First-principles data

We ran MACE-MPA-0 (machine-learned potential) on Pb3Na (P4/mmm, No. 123) (remark: doubtful) and found that its energy of formation is -0.12 eV per atom.